First-principles data

## InN(000-1) with H background coverage around the reaction site, reaction C2H5* + H* → C2H6(g) (recombinative desorption) at two neighbouring top atoms (N-C2H5 and N-H), H on three top atoms in four, 1.30 nm² cell
transition-state theory on RPBE//r²SCAN+rVV10 results
remark: r2SCAN+rVV10 missed its lab check on barriers; a spin crossing wasn't calculated; its electronic state is in doubt
log10 of the rate constant of crossing the barrier in s⁻¹ (400 °C): -9.2
log10 of the rate constant of crossing the barrier in s⁻¹ (550 °C): -4.7
log10 of the rate constant of crossing the barrier in s⁻¹ (700 °C): -1.5

## hydroxylated MgO(111) with 13.1 μ-OH per nm², reaction O-H* + TiCl4 → O-TiCl3* + HCl (first ligand exchange), 0.91 nm² cell
transition-state theory on rev-vdW-DF2//r²SCAN+rVV10 results
remark: r2SCAN+rVV10 missed its lab check on barriers; a lower path may exist; the path was followed in a higher electronic state; the saddle may be that of another motion
log10 of the rate constant of crossing the barrier in s⁻¹ (from an intermediate, 400 °C): 9.9

## (101) face of α-cristobalite (SiO$_{2}$) bearing 4.9 single silanols (≡Si–OH) per square nanometre, reaction Si-O-H* + GaMe3 → Si-O-GaMe2* + CH4 (next cycle's ligand exchange; following O-H* + SiCl4 → O-SiCl3* + HCl and then O-SiCl3* + H2O → O-SiCl2(OH)* + HCl and then O-SiCl2(OH)* + H2O → O-SiCl(OH)2* + HCl and then O-SiCl(OH)2* + H2O → O-Si(OH)3* + HCl; the grafted Si is bonded to one O of the surface), 1.63 nm² cell
transition-state theory on HSE06-D3(BJ)//r²SCAN+rVV10 with a ωB97M-V cluster correction results
remark: r2SCAN+rVV10 missed its lab check on barriers
log10 of the rate constant of crossing the barrier in s⁻¹ (from the adsorbed state, 300 °C): 5.8
log10 of the rate constant of crossing the barrier in s⁻¹ (from the adsorbed state, 400 °C): 6.8

## hydroxylated α-Al2O3(0001), with 15.3 bridging OH per nm², reaction O-H* + Nb(OEt)5 → O-Nb(OEt)4* + EtOH (first ligand exchange), 1.37 nm² cell
transition-state theory on HSE06-D3(BJ)//r²SCAN+rVV10 results
remark: r2SCAN+rVV10 missed its lab check on barriers; the products lie above the transition state
log10 of the rate constant of crossing the barrier in s⁻¹ (from the adsorbed state, 100 °C): 6.8
log10 of the rate constant of crossing the barrier in s⁻¹ (from the adsorbed state, 200 °C): 8.0
log10 of the rate constant of crossing the barrier in s⁻¹ (from the adsorbed state, 300 °C): 8.9
log10 of the rate constant of crossing the barrier in s⁻¹ (from the adsorbed state, 400 °C): 9.4

## GaAs(110), with one OH on each top Ga and one H on each top As, etch step *Ga + *AsH + HF(g) + NH3(g) → *Ga-F + *AsH-H + NH3(g) (HF splitting its H-F bond over Ga and AsH, with NH3 as the proton's relay), 1.35 nm² cell
transition-state theory on ωB97M-V//r²SCAN+rVV10 results
remark: not checked against measurements; the products lie above the transition state; the surface is metastable, as it has a lower form
log10 of the rate constant of crossing the barrier in s⁻¹ (from an intermediate, 25 °C): -18.3
log10 of the rate constant of crossing the barrier in s⁻¹ (from an intermediate, 250 °C): -4.0
log10 of the rate constant of crossing the barrier in s⁻¹ (from an intermediate, 600 °C): 3.8

## clean cobalt (0001) surface, reaction TiCl2* → TiCl* + Cl* (further dissociation; following TiCl4 → TiCl3* + Cl* and then TiCl3* → TiCl2* + Cl*; the grafted Ti is bonded to four Co of the surface), 0.84 nm² cell
transition-state theory on RPBE//r²SCAN+rVV10 results
remark: not checked against measurements
log10 of the rate constant of crossing the barrier in s⁻¹ (100 °C): 6.4
log10 of the rate constant of crossing the barrier in s⁻¹ (200 °C): 7.7
log10 of the rate constant of crossing the barrier in s⁻¹ (300 °C): 8.6
log10 of the rate constant of crossing the barrier in s⁻¹ (400 °C): 9.2

## otherwise bare Si(001)-(2×1) with one Ge atom immediately beneath the site, reaction GeH3* → GeH2* + H* (decomposition of an adsorbed fragment; the group's H moves to a surface Si atom that is two bonds from its site) at the two atoms of one dimer (Si-GeH3 and Si-H), 2.36 nm² cell
transition-state theory on r²SCAN+rVV10 results
remark: this method missed its lab check on barriers; a lower path may exist; may be too high, as neighbouring dimers tilt alike at a saddle
log10 of the rate constant of crossing the barrier in s⁻¹ (400 °C): 6.9
log10 of the rate constant of crossing the barrier in s⁻¹ (600 °C): 8.1
log10 of the rate constant of crossing the barrier in s⁻¹ (800 °C): 8.8
log10 of the rate constant of crossing the barrier in s⁻¹ (1000 °C): 9.3

## AlN(000-1) under H coverage, reaction AlCH3(g) + H* → AlH(CH3)* (insertion in a surface bond) at a surface N atom, H on three top atoms in four, 1.00 nm² cell
transition-state theory on r²SCAN+rVV10 results
remark: not checked against measurements
log10 of the rate constant of crossing the barrier in s⁻¹ (from the adsorbed state, 1100 °C): 10.4
log10 of the rate constant of crossing the barrier in s⁻¹ (from the adsorbed state, 1350 °C): 10.8
log10 of the rate constant of crossing the barrier in s⁻¹ (from the adsorbed state, 1600 °C): 11.2

## hydroxylated bixbyite In2O3(111), with 3.4 bridging OH per nm², reaction O-SnMe(NMe2)2* + H2O → O-SnMe(NMe2)(OH)* + HNMe2 (co-reactant's ligand exchange; following O-H* + SnMe(NMe2)3 → O-SnMe(NMe2)2* + HNMe2; the grafted Sn is bonded to one O of the surface), 1.78 nm² cell
transition-state theory on HSE06-D3(BJ)//r²SCAN+rVV10 results
remark: r2SCAN+rVV10 missed its lab check on barriers; the barrier may be largely the molecule's release from another site
log10 of the rate constant of crossing the barrier in s⁻¹ (from the adsorbed state, 400 °C): 6.8

## otherwise clean Ge(001)-2x1 strained in plane by +1.5%, reaction SiH2Cl* → SiH2* + Cl* (decomposition of an adsorbed fragment; the group's Cl moves to a surface Ge atom that is three or more bonds from its site, and its Si atom bonds to a surface Ge atom that is two bonds from its site) at the two atoms of one dimer (Ge-SiH2Cl and Ge-Cl), 2.64 nm² cell
transition-state theory on HSE06-D3(BJ)//r²SCAN+rVV10 results
remark: r2SCAN+rVV10 missed its lab check on barriers; a state with two lone dangling bonds may have a lower, spin-polarized form; may be too high, as neighbouring dimers tilt alike at a saddle
log10 of the rate constant of crossing the barrier in s⁻¹ (300 °C): 2.3
log10 of the rate constant of crossing the barrier in s⁻¹ (400 °C): 3.7
log10 of the rate constant of crossing the barrier in s⁻¹ (500 °C): 4.8

## β-Si$_{3}$N$_{4}$(0001) with surface group densities of 6.0 nm⁻² for NH$_{2}$ and 6.0 nm⁻² for NH, etch step (*N)TiF3 + HCl(g) → *NH + TiClF3(g) (HCl breaking the last Ti-N back bond; once the site has reacted with 2 HF; Ti in place of the reacting Si atom; the site also has a dative bond to *NH; the site also has a dative bond to *NH2), 1.50 nm² cell
transition-state theory on HSE06-D3(BJ)//r²SCAN+rVV10 results
remark: r2SCAN+rVV10 missed its lab check on barriers; a higher saddle may lie on the way; a lower path may exist; a proton is already shared or passed in the adsorbed state; the reference surface relaxed to a lower form
log10 of the rate constant of crossing the barrier in s⁻¹ (from the adsorbed state, 25 °C): -57.4
log10 of the rate constant of crossing the barrier in s⁻¹ (from the adsorbed state, 250 °C): -26.9
log10 of the rate constant of crossing the barrier in s⁻¹ (from the adsorbed state, 600 °C): -10.7

## otherwise uncovered (110) surface of GaSb, reaction CH3* + H* → CH4(g) (recombinative desorption) at two top atoms that face each other across a trough (Ga-CH3 and Sb-H), 1.58 nm² cell
transition-state theory on r²SCAN+rVV10 results
remark: this method missed its lab check on barriers
log10 of the rate constant of crossing the barrier in s⁻¹ (400 °C): 4.8
log10 of the rate constant of crossing the barrier in s⁻¹ (550 °C): 6.2
log10 of the rate constant of crossing the barrier in s⁻¹ (700 °C): 7.1